Calculations on the (001) face of barium vanadium oxide (Ba2V3O9) (No. 4) with r2SCAN+U+rVV10 yield a VBM depth below vacuum of 5.23 eV.
Calculations on the (11-2) surface of ZrV2O6 (Cm) with r2SCAN+U (remark: perhaps lowered by a distortion) yield a γ_surf of 0.86 J m⁻².
Calculations on the V-Mn-Co-Ga compound VMnCoGa (No. 216) with DFT (r2SCAN) yield a density of 7.93 g cm⁻³, a decomposition energy (negative if stable) of 121 meV per atom, a cohesive energy Ec of 4.06 eV/atom and an electronic DOS g(EF) of 0.44 per eV per atom.
Calculations on the Th-Pd compound Th2Pd (No. 140) with r2SCAN+rVV10 yield an E_f of -0.51 eV/atom.